formula & symmetry & case & theory & remark & result & experimental value \\
\hline
gas-phase dissociative ionization e⁻ + WOCl4(NCMe) → WCl4(NCMe) + O⁺ + 2 e⁻ & - & NCMe: acetonitrile & PBE0-D3(BJ)//ωB97X-D3(BJ) & not checked against measurements & 0 K thermochemical threshold energy 19.40 eV & - \\
hydroxylated α-cristobalite SiO$_2$(101) (single silanols, 4.9 OH/nm²) & - & N atom (in C7H11HfN; bonded to 2 C and Hf; accepting an H bond from O) of the adsorbed product of the step O-Hf(C5H5)(NMe2)2* + H → O-Hf(C5H5)(NMe2)* + HNMe2 (earlier: HfCp(NMe2)3 binds at O-H and loses NMe2 as HNMe2), coverage 0.61 × 10¹⁴ cm⁻² & r2SCAN+rVV10 & the product may have lower forms & min. N-C bond distance 1.46 angstrom; max. N-C bond distance 1.47 angstrom; d_N-Hf 2.15 angstrom; H···acceptor distance of the hydrogen bond accepted from O 1.63 angstrom; z coordinate relative to the highest non-hydrogen atom of the slab without adsorbate 1.6 angstrom & - \\
polar dissociation of an isolated CHF$_2$O molecule to CHF$_2$⁺ and O⁻ by electron impact & - & parent molecule: difluoromethoxy radical & PBE0-D3(BJ)//ωB97X-D3(BJ) & not checked against measurements & 0 K thermochemical threshold energy 11.67 eV & - \\
graphene-supported Au_2 cluster & - & putative global minimum, unreacted with the surface & rev-vdW-DF2 & the same calculation in r2SCAN+rVV10 missed its lab check & E$_b$/n relative to isolated adatoms (positive = attractive) 1.20 eV; reaction energy for cluster(N) → cluster(N−1) + isolated adatom, all adsorbed 2.41 eV; energy per atom above the bulk-metal reference 1.78 eV; E$_b$/n relative to isolated gas-phase atoms (positive = bound) 1.59 eV & - \\
Pd2 Si1(20-21) & P-62m, no. 189 & outer planes as cut: Pd/Pd2Si/Si/Pd at depths of 0.0/0.1/0.4/0.5 Å & optB88-vdW//rev-vdW-DF2 & not checked against measurements & work function Φ 4.95 eV & Pd2 Si1 (P-62m): work function = 5.1 eV (approximate mid-value of reported values) \\
bare Mo(110) slab & - & O atom (in CH3O; bonded to C, and to 3 Mo of the surface) of reacted MeOH (split into CH3O (on Mo) and H (on Mo)), coverage 0.89 × 10¹⁴ cm⁻² & RPBE ΔSCF on r2SCAN+rVV10 geometries & other products may be lower & BE(O 1s) relative to the Fermi edge with single-line experimental calibration 532.23 eV & - \\
Si$_{0.5}$Ge$_{0.5}$(100)-(2×1), with one H on each dimer atom & - & etch step (*Ge)2(*SiH)GeH + H2O2(g) → (*Ge)(*SiH)GeH(OH) + *Ge(OH) (H2O2 breaking the Ge-Ge back bond), lateral cell area of 1.22 nm² & rev-vdW-DF2//r2SCAN+rVV10 & not checked against measurements; one random arrangement of the alloy; other bonds change too & reaction energy from the separated reactants to the product -2.63 eV & - \\
Br-covered Ru(0001) at a coverage of 7.9 Br atoms/nm², starting from the clean surface & - & removal of one surface atom as RuBr3(g), lateral cell area of 0.76 nm² & rev-vdW-DF2//r2SCAN+rVV10 & not checked against measurements; an upper bound & removal energy of the most easily removed site found, with surface species providing any ligands 6.90 eV & - \\
Ru_3 on clean Ge(100)-p(2×2) with buckled dimers & - & lowest-energy configuration found, surface reaction allowed & rev-vdW-DF2 & the same calculation in r2SCAN+rVV10 missed its lab check; an atom lies within the surface; may include a change of the surface itself; it reacts with the surface, and a lower structure may well be missing & E$_b$/n relative to isolated adatoms (positive = attractive) 1.81 eV & - \\
bare Cu(111) & - & O atom (bonded to C, and to Cu of the surface; accepting an H bond from O) of intact adsorbed hexafluoroacetylacetone (enol), coverage 1.14 per nm² & r2SCAN on r2SCAN+rVV10 geometries & - & ground-state QTAIM charge of O -1.18 e; Bader charge on O in the core-hole state, including the charge of the hole -0.74 e; number of electrons gained by the adsorbate on core-hole formation from Bader analysis, which overestimates the charge transfer 0.64 & - \\
gaseous GaH2(NHtBu) & - & name: (tert-butylamido)dihydridogallium & CCSD(T)//ωB97X-D3(BJ) & not checked against measurements & adiabatic ionization energy (AIE) 8.25 eV & - \\
Al$_2$O$_3$(0001) (α phase, clean surface) & - & ordered monolayer of the sulfonic acid C18H38O3S (R-SO3H → RSO3* + H*, R = octadecyl, H* on a surface anion), molecular coverage 3.41 nm⁻², 2 per periodic cell & r2SCAN+rVV10 on rev-vdW-DF2 geometries & not checked against measurements & SAM formation energy per molecule vs the unfunctionalized surface and gas-phase precursor (negative if exothermic) -4.49 eV & - \\
non-crystalline InGaZnO$_4$ & - & Ga atom (bonded to 4 O; 3.37 Å from the defect) (the lower in shift of 2 such) at interstitial H (charge -1; as a hydroxyl; nearest metals Ga at 2.5 Å, Ga at 2.5 Å, Zn at 2.6 Å, Zn at 3.0 Å and In at 3.3 Å) & r2SCAN & not checked against measurements; a learned potential made the glass; it may ionize in a larger cell; metals trap two of the electrons, and in HSE06 such forms are almost never as stable as charge +1; includes a lasting rearrangement of the glass; without the cell's charged background, about 0.2 eV higher per unit of positive charge; with the core hole its sign may differ & Ga 1s BE shift (initial state only) vs. mean Ga BE of the defect-free film -0.35 eV; change in the atom's initial-state Ga 1s binding energy on introducing the defect -0.41 eV & - \\
gas-phase dissociation GaMe(NEt2)⁺ → GaMe⁺ + NEt2 & - & - & ωB97M-V//ωB97X-D3(BJ) & not checked against measurements & E$_{diss}$ at 0 K 3.61 eV & - \\
CH3F adsorbed on Co(0001) & - & - & detailed balance with unit sticking on optB88-vdW//rev-vdW-DF2 & the same calculation in rev-vdW-DF2 missed its lab check on binding energies & log10(k$_{des}$/s⁻¹) at 200 °C 11.8; log10(k$_{des}$/s⁻¹) at 300 °C 12.1; log10(k$_{des}$/s⁻¹) at 400 °C 12.3 & - \\
decomposition of SiF$_3$I* into SiF$_2$I* and F* over Si/Ti-terminated TiSi$_2$(131) in the C54 phase (lattice constants ordered a < b < c) & - & - & optB88-vdW//rev-vdW-DF2 & the same calculation in rev-vdW-DF2 missed its lab check; DFT didn't follow the whole path & activation energy from the adsorbed reactant 0.44 eV; transition-state energy referenced to the vapor-phase reactant -0.53 eV & - \\
TaF$_5$* on Si-terminated TaSi$_2$(10-12) & - & - & detailed balance with unit sticking on r2SCAN+rVV10//rev-vdW-DF2 & the same calculation in rev-vdW-DF2 missed its lab check on binding energies & log10(k$_{des}$/s⁻¹) at 200 °C 7.0; log10(k$_{des}$/s⁻¹) at 300 °C 8.5; log10(k$_{des}$/s⁻¹) at 400 °C 9.5 & - \\
single sodium adatom on suspended monolayer PtSe$_2$ (1T polytype) without defects & - & adatom at its binding site & r2SCAN+rVV10 & the spin state depends on the k-mesh & Hirshfeld magnetic moment of Na 0.05 Bohr magnetons; total spin magnetic moment 1 Bohr magnetons & - \\
hydroxylated wz-ZnO(0001) (5.6 μ-OH nm⁻²) & - & surface O atom (bonded to Zn, and to Si of the adsorbate; 0.1 Å above the adsorbate-free surface's top heavy atom) beside the adsorbed product of the step O-H* + SiH2Cl2 → O-SiH2Cl* + HCl, coverage 0.92 × 10¹⁴ cm⁻² & HSE06 ΔSCF on r2SCAN+rVV10 geometries & its lab check passed, but had no case like this; the slab has an unscreened polarization field; the slab's own field lowers the top's lines by roughly 0.2 eV against the substrate's; the product may have lower forms & O 1s binding energy (referenced to the vacuum level of the adsorbate-free surface, calibrated to one measured line) 534.07 eV; binding energy offset of the oxygen 1s photoemission peak from the substrate's own peak 0.95 eV & - \\
reaction Rh(C2H4)2(Cp)* → Rh(cyclo[CCHCHCHCH])(C2H4)2* + H* on Rh(211) & - & - & r2SCAN+rVV10//rev-vdW-DF2 & this method puts whole depositions too far uphill; the slab's lower magnetic state isn't used & ΔE$_{rxn}$ (species adsorbed separately) -1.56 eV & - \\
gas-phase reaction ReO3Et → ReO3 + Et & - & - & CCSD(T)//PBE0-D3(BJ) & - & bond dissociation enthalpy, ΔH_298 324.1 kJ mol⁻¹ & - \\
initially bare InP(110), after adsorbing 8.2 F per nm² & - & removal of one surface atom as PF3(g), 1.47 nm² cell & RPBE//r2SCAN+rVV10 & not checked against measurements; a rebuilt layer, which a real surface needn't reach; an upper bound & removal energy of the most easily removed site found, with surface species providing any ligands 0.16 eV & - \\
unimolecular decomposition of SnCl$_2$(NH$_2$)(g) to SnCl(NH$_2$)(g) and Cl(g) & - & - & r2SCAN-D4//ωB97X-D3(BJ) & not checked against measurements & bond dissociation energy D_0 2.13 eV & - \\
single Mn atom on free-standing monolayer 1H-WSe$_2$ with one Se of the top layer substituted by O & - & relaxed adsorption geometry, approach from above, periodic sheet of 81 atoms & HSE06+rVV10 on r2SCAN+rVV10 geometries & - & E$_{HOMO}$ vs. vacuum level on the side with the atom -4.06 eV; LUMO energy relative to the vacuum level on the atom's side -3.57 eV & - \\
polar dissociation of an isolated PbH$_4$ molecule to PbH$_3$⁺ and H⁻ by electron impact & - & - & CCSD(T)//ωB97X-D3(BJ) & not checked against measurements & 0 K thermochemical threshold energy 9.58 eV & - \\
a-InGaZnO (In:Ga:Zn = 2:2:1) & - & O atom (bonded to 3 In and 1 Ga; to 2 In and 1 Ga without the defect; 2.68 Å from the defect) at interstitial H (charge -1; as H on metal; nearest metals Ga at 1.6 Å, In at 2.7 Å, Zn at 2.8 Å, In at 3.1 Å and Ga at 3.5 Å) & r2SCAN & such values missed their lab check; a learned potential made the glass; usually not the lowest form at this charge; includes a lasting rearrangement of the glass & C_Q(¹⁷O) 2.74 MHz; EFG asymmetry parameter η 0.36 & - \\
one Al atom on free-standing pristine monolayer 1T-HfSe2 & - & - & rev-vdW-DF2 on r2SCAN+rVV10 geometries & the same calculation in r2SCAN+rVV10 missed its lab check & depth of the deepest binding site below the free-atom energy (positive if bound) 2.38 eV & - \\
the first transition state in the aqueous cleavage of the Si-O bond of Si(NH2)3-OSiH3 (a cluster model of silicon oxynitride) by water (helped by H3PO4) & - & 3 further explicit waters, etchant at 1 mol/L, associative path; at this point: Si-O forms & ωB97M-V/SMD//B3LYP-D4 & - & Wiberg bond order between the central Si and the leaving O 0.68; net atomic charge of the silicon centre from intrinsic atomic orbitals 1.80 e; IAO-derived partial atomic charge on the O being displaced -1.02 e; bond order (Wiberg) of the nascent Si–O bond 0.21 & - \\
ZrO$_2$ (polar orthorhombic Pca2₁) doped with Mg on 3.12% of the cation sublattice and charge-balanced by vacancies on 1.56% of O sites & - & ε = +3% (biaxial), (111) film, Zr$_{31}$MgO$_{63}$ SQS supercell, uniform P reversal, oxygen moving across the cation planes via a Pbcm structure & r2SCAN+rVV10 & the polar phase is strongly distorted & volume per cation at the transition state 34.52 Å³; computed VBM–CBM gap (at the transition state) 3.93 eV & - \\
asymmetric 43.2° grain boundary (5 -8 4)/(-10 -2 1) (Σ35) in L12 Zr3Al & - & - & r2SCAN & not checked against measurements & grain boundary energy 1.01 J/m2 & - \\
SiH$_3$ + Br⁻ channel of DEA to gaseous SiH$_3$Br & - & - & CCSD(T)//ωB97X-D3(BJ) & not checked against measurements & 0 K thermochemical threshold energy 0.61 eV & - \\
gas-phase dissociation LaCl2(NMe2)⁻ → LaCl(NMe2) + Cl⁻ & - & - & ωB97M-V//ωB97X-D3(BJ) & not checked against measurements & E$_{diss}$ at 0 K 2.73 eV & - \\